orthorhombic Ga4AlAs2Sb3 [Imm2, #44], (100)-plane biaxial strain: +2% by PET-OMAD-S (machine-learned potential) -> volume 26.9 Å³ per atom